Relaxed structures from a DFT study of interstitial O near the interface of HfO2/SiO2 on Si(110)

They can include metastable forms and reference structures, such as a clean host or a free molecule. Learned potentials proposed many of the starting structures, and made any amorphous part.

A periodic cell (H4Hf34O131Si122, charge -2), relaxed in r2SCAN:
291
Lattice="10.8885 0 0 0 11.549 0 -0.6497 0.8591 35.8661" pbc="T T T"
Si 2.361 5.795 0.192
Si 6.72 3.894 0.333
Si 7.981 5.931 0.267
Si 1.147 7.854 0.336
Si 6.663 7.899 0.257
Si 2.512 9.806 0.27
Si 7.855 9.961 0.323
Si 6.45 0.3 0.507
Si 8.055 1.974 0.518
Si 2.54 2.065 0.451
Si 1.064 3.877 0.527
Si 1.184 0.159 0.565
Si 3.887 5.897 2.083
Si 5.269 7.837 2.187
Si 3.854 9.733 2.229
Si 5.312 3.998 2.262
Si 9.297 5.913 2.259
Si 10.68 7.853 2.288
Si 9.281 9.789 2.252
Si 5.142 0.141 2.393
Si 9.388 2.033 2.416
Si 3.885 2.112 2.357
Si 10.654 3.985 2.442
Si 10.718 0.104 2.454
Si 2.555 5.933 4.114
Si 6.589 7.842 4.15
Si 6.61 0.142 4.231
Si 6.625 4.018 4.214
Si 7.972 5.938 4.201
Si 1.155 7.842 4.2
Si 2.535 9.739 4.2
Si 7.958 9.755 4.203
Si 1.22 0.138 4.295
Si 2.514 2.105 4.266
Si 7.954 2.068 4.269
Si 1.175 4.037 4.301
Si 5.261 0.173 6.146
Si 3.922 2.117 6.147
Si 5.272 4.035 6.136
Si 3.902 5.955 6.081
Si 9.345 5.963 6.123
Si 5.263 7.864 6.092
Si 10.717 7.862 6.143
Si 3.924 9.794 6.112
Si 9.352 9.793 6.119
Si 10.705 0.166 6.158
Si 9.36 2.111 6.171
Si 10.709 4.043 6.228
Si 1.226 0.208 8.013
Si 6.639 0.212 8.041
Si 7.992 5.983 8.041
Si 1.226 7.91 8.04
Si 6.623 7.903 8.007
Si 2.574 9.825 8.05
Si 7.987 9.816 8.049
Si 2.572 2.136 8.074
Si 8.004 2.13 8.108
Si 1.208 4.061 8.142
Si 6.643 4.057 8.055
Si 2.577 5.967 8.059
Si 9.438 6.034 9.894
Si 5.271 7.923 9.927
Si -0.172 11.771 9.864
Si 5.269 11.773 9.947
Si 3.914 2.17 10.006
Si 9.414 2.159 10.021
Si 5.324 4.055 10.009
Si 3.953 5.976 9.999
Si -0.118 7.955 9.961
Si 3.923 9.856 9.992
Si 9.378 9.856 9.95
Si -0.147 4.106 10.092
Si 1.155 11.791 11.741
Si 6.887 4.064 11.809
Si 8.119 6.042 11.791
Si 6.724 7.917 11.754
Si 6.658 11.791 11.825
Si 2.413 2.225 11.861
Si 1.284 7.937 11.853
Si 2.559 9.903 11.941
Si 8.054 9.864 11.912
Si 8.09 2.07 11.965
Si 2.609 6.018 11.958
Si 1.118 4.165 12.114
Si 5.415 4.129 13.548
Si 5.165 0.45 13.608
Si 3.87 2.377 13.619
Si 5.399 8.018 13.652
Si 4.115 9.942 13.725
Si -0.106 11.694 13.682
Si 4.103 6.036 13.783
Si 9.316 6.163 13.783
Si -0.03 7.888 13.761
Si 9.494 9.735 13.813
Si 9.099 1.699 14.094
Si -0.201 4.359 14.185
O 9.789 3.073 14.623
O 1.234 11.887 14.698
H 5.872 0.663 14.873
H 8.362 6.342 14.917
O 6.349 8.281 14.98
O 3.316 2.824 15.16
O 5.664 4.003 15.237
O 0.862 7.859 15.194
O 8.121 1.239 15.348
O 3.539 5.533 15.299
O 8.718 9.435 15.262
O 3.832 9.719 15.36
O 0.547 4.652 15.656
Si 4.131 4.089 15.848
Si 7.269 9.18 15.933
O 6.713 10.678 16.247
Si 1.252 11.551 16.259
O 0.426 10.172 16.437
Si 7.522 0.48 16.644
Si 0.943 8.647 16.583
Si 3.458 9.934 16.888
O 2.703 11.373 16.951
O 0.487 1.134 17.063
Si 0.051 4.683 17.178
O 2.433 8.706 17.223
O 7.279 8.398 17.344
O 9.54 5.497 17.387
O 6.494 1.389 17.543
O 4.057 3.991 17.456
O -0.02 8.034 17.713
O 8.732 11.612 17.657
O -0.305 3.297 17.931
O 1.208 5.377 18.083
O 4.547 9.936 18.098
Si 0.511 2.002 18.39
Si 8.729 5.778 18.729
O 7.134 5.868 18.668
O 1.977 2.331 19.023
Si 6.512 1.808 19.111
O 9.035 7.347 19.24
Hf 6.903 7.939 19.178
O 7.33 3.161 19.339
Si 10.523 8.049 19.265
Hf 3.676 3.747 19.357
Hf 9.143 11.185 19.502
Si 4.246 9.492 19.644
O -0.138 1.142 19.652
Si 1.331 5.641 19.688
O 4.817 7.923 19.667
O 5.007 2.083 19.759
O 7.726 9.646 19.877
O 7.265 0.633 19.993
O 2.915 5.661 19.96
O 10.399 9.498 19.982
O 9.061 4.971 20.1
O 0.646 7.073 20.064
O 2.745 9.797 20.119
O 0.647 4.434 20.512
O 5.07 4.783 20.497
Hf 7.044 4.562 20.715
O 5.223 10.149 20.755
O 6.725 6.723 21.021
Hf 1.628 1.511 21.074
O 3.014 2.997 21.163
Hf 4.496 6.638 21.397
Hf 6.917 10.773 21.598
O 9.042 11.317 21.553
O 3.189 12.057 21.781
Hf 10.132 4.669 21.943
Hf 4.606 2.13 21.998
O 3.112 7.983 22.027
O 0.738 11.234 21.984
O 6.414 3.078 22.064
O 9.568 7.472 22.116
Hf 2.509 10.022 22.123
Hf 10.005 9.457 22.236
O 8.11 5.039 22.535
O 7.808 9.227 22.602
O 5.681 12.024 22.629
O 9.463 2.883 22.689
O 1.029 2.193 22.842
O 3.417 5.597 22.815
Hf 7.746 7.14 22.814
O 0.968 8.815 22.946
O 0.536 5.577 23.02
O 5.626 7.424 23.111
Hf 10.155 0.896 23.23
Hf 1.804 7.014 23.459
O 3.759 2.913 23.748
Hf 7.596 2.924 23.752
O 3.799 10.043 23.751
O 8.253 0.995 23.912
O 9.813 10.507 23.904
O 5.983 4.702 24.447
Hf 4.016 4.847 24.546
Hf 4.891 8.512 24.616
O 6.298 10.145 24.629
Hf 4.978 11.696 24.574
O 6.054 1.897 24.789
Hf 1.916 2.308 24.759
O 8.339 6.739 24.759
O 3.337 7.16 24.846
O 0.196 1.157 25.019
O 3.136 0.778 25.27
O 2.074 4.29 25.286
O 0.693 6.827 25.372
Hf 8.285 10.552 25.403
O 7.961 3.535 25.654
Hf 7.149 5.463 26.015
O 5.867 7.099 26.005
O 9.72 9.224 26.006
Hf 9.8 7.345 26.125
O 8.878 12.034 26.494
O 4.518 9.259 26.607
O 5.284 11.828 26.644
Hf 6.438 2.359 26.739
O 3.882 5.433 26.656
Hf 1.738 5.686 26.819
O 1.6 2.053 26.9
O 7.374 9.832 27.063
Hf -0.101 12.07 27.055
O 4.39 2.581 27.181
O 8.575 6.148 27.336
Hf 3.26 0.801 27.424
O 6.221 4.293 27.4
O 1.736 10.845 27.389
Hf 4.458 7.358 27.462
O 0.136 4.663 27.571
O 2.447 7.561 27.614
Hf 5.741 10.215 27.931
O -0.119 7.403 27.986
Hf 1.109 9.042 28.27
Hf 4.392 4.188 28.426
O 6.8 1.687 28.529
O -0.435 1.754 28.492
O 2.451 4.559 28.487
O 10.366 10.442 28.467
Hf 1.032 3.042 28.72
O 5.361 8.509 28.947
Hf 9.757 5.665 28.986
O 4.89 6.068 29.028
O 4.3 11.448 29.024
O 2.624 1.828 29.278
O 8.003 11.303 29.611
O 8.235 4.621 29.735
Si 9.461 10.623 29.812
Si 7.291 1.17 29.966
O 0.172 4.335 30.135
O 1.699 8.953 30.082
O 4.679 3.291 30.301
O 9.109 9.158 30.292
Hf 4.091 1.139 30.622
O 8.332 2.19 30.632
O 9.733 6.752 30.633
Hf 5.331 7.201 30.652
O 6.021 0.909 30.922
O -0.524 11.448 30.857
Si 8.151 3.739 31.083
O 7.2 7.486 31.058
Si 8.755 7.889 31.208
O 3.957 8.386 31.361
Si 2.361 8.457 31.499
O 0.379 2.283 31.603
Si 0.031 3.872 31.707
Si 5.164 4.022 31.723
O 4.793 5.57 31.71
O 6.764 3.89 31.886
O 1.777 7 31.889
Si -0.265 0.865 32.117
O 9.371 4.08 32.115
O 3.273 11.726 32.116
O 1.099 4.619 32.652
O 8.988 8.336 32.739
O 1.954 9.475 32.668
O 4.387 3.037 32.779
O 9.241 1.072 32.916
Si 2.251 10.992 33.148
O 0.839 11.761 33.073
Si 1.261 6.164 33.174
O -0.226 6.582 33.607
Si 9.55 7.644 34.077
Si 4.313 2.985 34.43
Si 8.919 1.081 34.503
O 2.237 6.382 34.459
O 2.713 10.907 34.7
O 8.376 6.848 34.843
O 8.111 2.428 34.913
O 2.766 2.993 34.891
O 5.082 4.338 34.907
H 5.111 8.715 34.928
O 8.125 11.259 34.864
O 5.001 1.615 34.96
O 10.243 8.783 34.984
O -0.539 1.154 35.205
H -0.53 4.573 35.249

A periodic cell (H4Hf34O131Si122, charge -2), relaxed in r2SCAN:
291
Lattice="10.8885 0 0 0 11.549 0 -0.6497 0.8591 35.8661" pbc="T T T"
Si 2.434 5.901 0.185
Si 6.786 4.011 0.334
Si 8.042 6.048 0.274
Si 1.212 7.955 0.329
Si 6.741 8.029 0.266
Si 2.569 9.912 0.267
Si 7.944 10.084 0.348
Si 6.534 0.424 0.526
Si 8.132 2.103 0.513
Si 2.617 2.186 0.478
Si 1.136 3.993 0.546
Si 1.26 0.283 0.561
Si 3.959 6.013 2.085
Si 5.333 7.954 2.184
Si 3.918 9.849 2.229
Si 5.386 4.116 2.262
Si 9.355 6.023 2.272
Si 10.746 7.954 2.281
Si 9.356 9.895 2.277
Si 10.787 0.216 2.442
Si 5.212 0.256 2.394
Si 9.458 2.145 2.417
Si 3.964 2.232 2.38
Si 10.716 4.101 2.448
Si 2.605 6.008 4.108
Si 6.658 0.214 4.242
Si 6.676 4.102 4.228
Si 8.02 6.023 4.205
Si 1.21 7.92 4.205
Si 6.634 7.924 4.165
Si 2.579 9.824 4.187
Si 8.011 9.834 4.208
Si 1.264 0.221 4.299
Si 7.999 2.147 4.252
Si 2.555 2.189 4.257
Si 1.219 4.119 4.314
Si 5.265 0.194 6.129
Si 10.72 0.192 6.143
Si 5.28 4.06 6.12
Si 3.913 5.978 6.096
Si 9.362 5.993 6.14
Si 5.275 7.886 6.086
Si 10.741 7.891 6.139
Si 3.931 9.812 6.123
Si 9.366 9.818 6.144
Si 3.932 2.141 6.152
Si 9.368 2.133 6.176
Si 10.717 4.064 6.21
Si 7.969 5.953 8.028
Si 6.597 7.867 8.02
Si 7.956 9.776 8.043
Si 1.216 11.716 8.017
Si 6.607 11.72 8.046
Si 2.554 2.097 8.059
Si 7.965 2.09 8.078
Si 1.193 4.022 8.136
Si 6.619 4.03 8.057
Si 2.565 5.929 8.055
Si 1.211 7.866 8.064
Si 2.565 9.783 8.058
Si 10.652 11.664 9.83
Si 9.373 5.925 9.91
Si 5.224 7.826 9.928
Si 5.234 11.698 9.949
Si 3.861 2.088 10.015
Si 9.35 2.051 9.983
Si 5.269 3.974 9.995
Si 10.666 3.983 10.036
Si 3.883 5.885 10.03
Si -0.181 7.85 9.956
Si 3.889 9.767 10.023
Si 9.321 9.751 9.958
Si 6.688 7.791 11.748
Si 1.074 11.653 11.71
Si 2.311 2.084 11.825
Si 6.77 3.935 11.833
Si 8.04 5.896 11.81
Si 6.667 11.686 11.799
Si 2.414 5.826 11.923
Si 1.187 7.802 11.875
Si 8.018 9.74 11.928
Si 2.478 9.771 11.943
Si 8.073 1.996 11.953
Si 0.935 3.968 12.095
Si 5.181 0.369 13.546
Si 5.26 3.932 13.545
Si 3.766 2.149 13.586
Si 5.466 8.154 13.651
Si 4.063 9.943 13.701
Si -0.142 11.678 13.674
Si 3.762 5.645 13.817
Si 9.236 5.95 13.815
Si -0.118 7.741 13.792
Si 9.49 9.674 13.842
Si 9.204 1.869 14.078
Si 10.402 3.943 14.126
O 4.493 7.015 14.29
O 1.222 11.815 14.663
H 5.886 0.61 14.81
O 6.507 8.515 14.849
H 8.246 6.149 14.914
O 3.271 2.39 15.19
O 5.503 3.811 15.238
O 3.142 5.024 15.234
O 0.808 7.787 15.2
O 3.862 9.703 15.35
O 8.236 1.491 15.408
O 8.844 9.448 15.37
O 0.205 4.161 15.661
Si 3.967 3.733 15.843
Si 7.343 9.303 15.946
O 6.855 10.825 16.221
Si 1.266 11.53 16.235
O 0.438 10.154 16.442
Si 7.625 0.64 16.649
Si 0.922 8.615 16.568
Si 3.45 9.891 16.869
O 2.705 11.333 16.94
O 0.535 1.159 17.013
Si -0.149 4.468 17.186
O 2.424 8.657 17.184
O 7.19 8.472 17.322
O 3.955 3.739 17.448
O 9.391 5.366 17.367
O 6.536 1.472 17.55
O -0.043 8.009 17.696
O 8.808 11.735 17.678
O 1.039 5.234 17.997
O 10.407 3.153 18.074
O 4.53 9.899 18.092
Si 0.477 1.914 18.409
Si 8.64 5.754 18.716
O 7.047 5.877 18.659
O 1.927 2.303 19.049
Si 6.518 1.817 19.134
Hf 6.847 7.941 19.145
O 8.974 7.334 19.166
Si 10.48 7.998 19.241
O 7.325 3.171 19.391
Hf 3.641 3.697 19.368
Hf 9.129 11.143 19.5
Si 1.243 5.533 19.594
Si 4.212 9.474 19.64
O -0.098 0.994 19.657
O 4.767 7.897 19.666
O 5.014 2.06 19.791
O 2.831 5.571 19.83
O 7.705 9.626 19.861
O 7.26 0.614 19.985
O 0.575 6.969 20.004
O 10.375 9.437 19.984
O 8.999 5.006 20.112
O 2.719 9.796 20.122
O 0.582 4.363 20.494
O 5.022 4.793 20.51
Hf 6.996 4.568 20.747
O 5.207 10.12 20.743
O 6.703 6.733 21.024
Hf 1.614 1.468 21.082
O 2.996 2.96 21.17
Hf 4.496 6.646 21.415
O 9.033 11.299 21.544
Hf 6.901 10.755 21.582
O 3.181 12.029 21.798
Hf 10.103 4.674 21.929
Hf 4.593 2.111 22.011
O 3.088 7.971 22.02
O 0.725 11.202 22.003
O 6.385 3.08 22.087
O 9.553 7.448 22.104
Hf 2.494 10.003 22.133
Hf 9.995 9.439 22.232
O 8.079 5.032 22.555
O 7.795 9.214 22.587
O 5.683 12.006 22.626
O 9.452 2.88 22.681
O 1.019 2.166 22.846
O 3.401 5.589 22.805
Hf 7.735 7.139 22.813
O 0.525 5.556 23.008
O 0.949 8.791 22.95
O 5.604 7.418 23.111
Hf 10.144 0.886 23.237
Hf 1.788 6.992 23.455
O 3.747 2.918 23.751
Hf 7.592 2.93 23.753
O 3.791 10.034 23.759
O 8.252 1 23.928
O 9.788 10.496 23.898
O 5.976 4.714 24.459
Hf 4.01 4.851 24.545
Hf 4.884 8.511 24.626
O 6.297 10.139 24.636
Hf 4.977 11.693 24.575
O 6.048 1.901 24.784
Hf 1.909 2.312 24.756
O 8.336 6.764 24.762
O 3.331 7.148 24.84
O 0.192 1.151 25.023
O 3.136 0.786 25.27
O 2.071 4.299 25.285
O 0.684 6.831 25.368
Hf 8.285 10.568 25.415
O 7.959 3.546 25.652
Hf 7.153 5.476 26.018
O 5.867 7.112 26.011
O 9.73 9.251 26.021
Hf 9.8 7.369 26.127
O 8.878 12.051 26.507
O 4.512 9.268 26.61
O 5.286 11.84 26.641
Hf 6.438 2.373 26.734
O 3.888 5.443 26.659
Hf 1.744 5.699 26.814
O 1.599 2.07 26.899
O 7.377 9.844 27.073
Hf -0.1 12.091 27.061
O 4.395 2.599 27.177
O 8.582 6.168 27.336
Hf 3.263 0.821 27.42
O 6.228 4.308 27.404
O 1.747 10.863 27.388
Hf 4.461 7.366 27.47
O 0.142 4.685 27.574
O 2.449 7.575 27.614
Hf 5.738 10.228 27.928
O -0.116 7.434 27.989
Hf 1.122 9.067 28.271
Hf 4.398 4.205 28.428
O 6.807 1.712 28.527
O -0.429 1.78 28.497
O 2.458 4.579 28.485
O -0.502 10.473 28.474
Hf 1.038 3.066 28.726
O 5.372 8.524 28.945
Hf 9.775 5.704 28.989
O 4.9 6.084 29.036
O 4.311 11.469 29.021
O 2.642 1.859 29.27
O 8.024 11.338 29.613
O 8.255 4.657 29.735
Si 9.48 10.66 29.817
Si 7.31 1.203 29.962
O 0.198 4.385 30.134
O 1.732 8.997 30.079
O 4.695 3.324 30.311
O 9.133 9.19 30.285
Hf 4.115 1.172 30.608
O 8.351 2.225 30.625
O 9.75 6.785 30.643
Hf 5.358 7.235 30.653
O 6.042 0.941 30.921
O -0.508 11.49 30.863
Si 8.178 3.773 31.081
O 7.223 7.532 31.077
Si 8.781 7.932 31.215
O 3.993 8.431 31.362
Si 2.397 8.504 31.496
O 0.426 2.332 31.582
Si 0.063 3.922 31.705
Si 5.192 4.064 31.725
O 4.82 5.611 31.713
O 6.793 3.93 31.883
O 1.814 7.045 31.878
Si -0.228 0.92 32.108
O 9.401 4.111 32.111
O 3.3 11.773 32.104
O 1.122 4.674 32.657
O 9.032 8.406 32.735
O 1.996 9.52 32.671
O 4.427 3.104 32.802
O 9.292 1.163 32.918
Si 2.284 11.042 33.14
O 0.868 11.805 33.064
Si 1.301 6.222 33.173
O -0.179 6.659 33.61
Si 9.612 7.736 34.076
Si 4.378 3.087 34.45
O 2.286 6.456 34.449
Si 9.002 1.21 34.51
O 2.76 10.987 34.688
O 8.181 2.553 34.907
O 2.833 3.112 34.916
O 5.153 4.444 34.908
O 8.441 6.952 34.857
H 5.191 8.87 34.935
O 8.232 11.385 34.904
O 5.066 1.72 34.986
O -0.573 8.881 34.968
O -0.445 1.326 35.187
H -0.449 4.685 35.261

A periodic cell (H4Hf34O131Si122), relaxed in r2SCAN:
291
Lattice="10.8885 0 0 0 11.549 0 -0.6497 0.8591 35.8661" pbc="T T T"
Si 2.394 5.851 0.16
Si 6.702 7.968 0.244
Si 2.539 9.864 0.241
Si 6.752 3.957 0.328
Si 8.014 5.995 0.254
Si 1.175 7.909 0.31
Si 7.896 10.03 0.323
Si 1.222 0.224 0.547
Si 6.489 0.37 0.509
Si 8.092 2.044 0.501
Si 2.577 2.133 0.451
Si 1.098 3.939 0.521
Si 3.918 5.959 2.07
Si 5.296 7.904 2.169
Si 3.878 9.798 2.214
Si 5.347 4.065 2.258
Si 9.327 5.974 2.256
Si 10.715 7.91 2.272
Si 9.319 9.847 2.255
Si 5.172 0.203 2.387
Si 10.755 0.167 2.438
Si 9.425 2.095 2.404
Si 3.922 2.178 2.36
Si 10.686 4.051 2.432
Si 2.582 5.981 4.102
Si 6.607 7.888 4.148
Si 6.629 0.183 4.231
Si 7.976 2.115 4.248
Si 6.649 4.067 4.215
Si 7.998 5.99 4.196
Si 1.179 7.887 4.199
Si 2.558 9.791 4.188
Si 7.983 9.804 4.197
Si 1.238 0.183 4.293
Si 2.535 2.156 4.255
Si 1.196 4.085 4.296
Si 5.27 0.198 6.14
Si 3.922 2.134 6.15
Si 5.277 4.059 6.128
Si 3.902 5.974 6.084
Si 9.347 5.982 6.129
Si 5.27 7.887 6.085
Si 10.727 7.888 6.138
Si 3.925 9.81 6.117
Si 9.351 9.81 6.129
Si 10.713 0.193 6.151
Si 9.356 2.127 6.172
Si 10.713 4.064 6.215
Si 1.213 0.192 8.026
Si 7.981 5.98 8.039
Si 6.607 7.891 8.014
Si 7.968 9.811 8.049
Si 6.622 0.205 8.06
Si 2.562 2.131 8.073
Si 7.996 2.13 8.107
Si 1.191 4.045 8.146
Si 6.628 4.048 8.06
Si 2.565 5.959 8.058
Si 1.211 7.896 8.051
Si 2.564 9.815 8.051
Si 9.404 5.992 9.909
Si 5.247 7.892 9.934
Si 10.685 11.727 9.868
Si 3.879 2.138 10.027
Si 9.385 2.114 10.034
Si 5.302 4.028 10.009
Si 3.922 5.943 10.009
Si -0.153 7.917 9.962
Si 3.889 9.818 10.012
Si 9.337 9.815 9.965
Si 5.236 11.741 9.96
Si -0.171 4.071 10.094
Si 6.84 4.011 11.823
Si 8.082 5.989 11.805
Si 6.687 7.864 11.772
Si 1.107 11.736 11.756
Si 6.609 11.731 11.844
Si 2.362 2.172 11.868
Si 1.233 7.885 11.866
Si 8.015 9.811 11.927
Si 8.038 2.01 11.971
Si 2.565 5.973 11.962
Si 2.512 9.849 11.957
Si 1.078 4.119 12.127
Si 5.358 4.075 13.547
Si 5.11 0.395 13.62
Si 3.817 2.321 13.628
Si 5.366 7.97 13.671
Si 4.073 9.883 13.747
Si -0.146 11.668 13.7
Si 4.06 5.989 13.794
Si 9.271 6.122 13.804
Si -0.07 7.845 13.782
Si 9.461 9.694 13.837
Si 9.049 1.658 14.117
Si -0.242 4.324 14.209
O 9.727 3.046 14.603
O 1.198 11.889 14.686
H 5.82 0.604 14.88
H 8.31 6.29 14.929
O 6.332 8.239 14.972
O 3.264 2.78 15.152
O 5.614 3.945 15.22
O 0.831 7.806 15.195
O 8.062 1.193 15.34
O 3.496 5.479 15.293
O 8.682 9.39 15.267
O 3.813 9.653 15.37
O 0.518 4.608 15.656
Si 4.087 4.037 15.861
Si 7.233 9.141 15.954
O 6.678 10.643 16.234
Si 1.233 11.53 16.251
O 0.414 10.141 16.37
Si 0.911 8.618 16.583
Si 7.488 0.438 16.665
Si 3.432 9.899 16.902
O 2.691 11.345 16.915
O 0.467 1.098 17.067
Si 0.032 4.66 17.191
O 2.397 8.678 17.224
O 7.246 8.357 17.349
O 9.521 5.475 17.378
O 6.464 1.355 17.547
O 4.026 3.945 17.454
O 8.714 11.572 17.644
O -0.068 8.035 17.703
O -0.316 3.267 17.923
O 1.193 5.371 18.068
O 4.523 9.913 18.099
Si 0.499 1.974 18.396
O 7.118 5.848 18.663
Si 8.712 5.757 18.727
O 1.964 2.303 19.021
Si 6.494 1.79 19.117
O 9.02 7.324 19.241
Hf 6.888 7.915 19.206
O 7.312 3.146 19.321
Si 10.501 8.037 19.266
Hf 3.659 3.738 19.377
Hf 9.124 11.166 19.51
O -0.158 1.117 19.65
Si 1.324 5.636 19.678
O 4.808 7.912 19.674
Si 4.237 9.48 19.657
O 4.992 2.069 19.763
O 2.908 5.651 19.942
O 7.711 9.63 19.874
O 7.251 0.616 19.992
O 0.647 7.072 20.043
O 10.384 9.488 19.976
O 9.052 4.943 20.09
O 2.736 9.79 20.125
O 0.638 4.429 20.496
O 5.06 4.765 20.502
Hf 7.037 4.54 20.713
O 5.219 10.142 20.757
O 6.722 6.703 21.018
Hf 1.62 1.483 21.078
O 3.003 2.981 21.159
Hf 4.495 6.627 21.412
Hf 6.91 10.761 21.615
O 9.03 11.301 21.55
O 3.186 12.045 21.786
Hf 10.13 4.653 21.94
Hf 4.604 2.117 21.991
O 3.112 7.972 22.03
O 0.732 11.221 21.981
O 6.414 3.058 22.057
O 9.566 7.457 22.104
Hf 2.506 10.006 22.135
Hf 10.003 9.443 22.239
O 8.11 5.025 22.528
O 7.804 9.207 22.595
O 5.667 12.019 22.634
O 9.459 2.869 22.686
O 1.024 2.187 22.831
O 3.416 5.581 22.813
Hf 7.752 7.122 22.818
O 0.965 8.8 22.947
O 0.534 5.561 23.015
O 5.628 7.407 23.107
Hf 10.15 0.887 23.234
Hf 1.799 6.997 23.464
O 3.77 2.897 23.736
Hf 7.593 2.916 23.753
O 3.802 10.031 23.755
O 8.249 0.983 23.91
O 9.806 10.497 23.901
O 5.998 4.69 24.443
Hf 4.03 4.838 24.544
Hf 4.896 8.499 24.615
O 6.305 10.137 24.625
Hf 4.982 11.685 24.583
Hf 1.918 2.304 24.749
O 6.06 1.887 24.796
O 8.352 6.735 24.758
O 3.345 7.14 24.844
O 0.2 1.153 25.013
O 3.139 0.775 25.262
O 2.089 4.286 25.277
O 0.698 6.826 25.37
Hf 8.29 10.554 25.411
O 7.974 3.527 25.651
Hf 7.165 5.455 26.017
O 5.878 7.09 25.999
O 9.73 9.232 26.012
Hf 9.809 7.352 26.128
O 8.882 12.043 26.496
O 4.527 9.249 26.6
O 5.283 11.819 26.642
Hf 6.459 2.351 26.742
O 3.901 5.424 26.652
Hf 1.756 5.686 26.81
O 1.607 2.057 26.889
O 7.383 9.836 27.071
Hf -0.096 12.076 27.054
O 4.409 2.576 27.178
O 8.587 6.15 27.338
Hf 3.265 0.804 27.414
O 6.241 4.284 27.404
O 1.749 10.847 27.38
Hf 4.471 7.351 27.458
O 0.149 4.673 27.568
O 2.458 7.558 27.611
Hf 5.743 10.213 27.925
O -0.113 7.418 27.992
Hf 1.128 9.049 28.264
Hf 4.406 4.187 28.417
O 6.81 1.662 28.53
O -0.42 1.759 28.495
O 2.466 4.567 28.48
O -0.499 10.458 28.467
Hf 1.046 3.052 28.704
O 5.365 8.509 28.943
Hf 9.778 5.678 28.981
O 4.911 6.066 29.026
O 4.305 11.445 29.02
O 2.643 1.841 29.265
O 8.03 11.3 29.645
O 8.257 4.631 29.733
Si 9.494 10.634 29.816
Si 7.309 1.168 29.973
O 0.197 4.342 30.134
O 1.735 8.981 30.077
O 4.696 3.297 30.304
O 9.176 9.159 30.293
Hf 4.11 1.146 30.596
O 8.348 2.197 30.632
Hf 5.358 7.217 30.637
O 9.756 6.744 30.653
O 6.036 0.917 30.929
O -0.487 11.46 30.864
Si 8.174 3.747 31.077
O 7.225 7.516 31.052
Si 8.784 7.898 31.197
O 3.991 8.402 31.372
Si 2.396 8.484 31.488
O 0.423 2.301 31.624
Si 0.055 3.888 31.702
Si 5.192 4.045 31.708
O 4.821 5.591 31.709
O 6.79 3.903 31.888
O 1.801 7.028 31.881
Si -0.232 0.884 32.112
O 9.395 4.081 32.116
O 3.282 11.765 32.113
O 1.11 4.647 32.661
O 9.009 8.359 32.734
O 1.99 9.493 32.673
O 4.417 3.088 32.795
O 9.272 1.106 32.913
Si 2.271 11.017 33.13
O 0.846 11.769 33.1
Si 1.291 6.192 33.157
O -0.178 6.629 33.644
Si 9.584 7.688 34.064
Si 4.344 3.049 34.426
Si 8.955 1.152 34.488
O 2.275 6.411 34.452
O 2.747 10.945 34.692
O 8.128 2.49 34.901
O 2.799 3.06 34.905
O 5.104 4.402 34.928
O 8.418 6.892 34.855
H 5.145 8.802 34.922
O 8.179 11.327 34.888
O 5.025 1.682 34.985
O -0.634 8.838 34.988
O -0.516 1.27 35.216
H -0.503 4.625 35.253
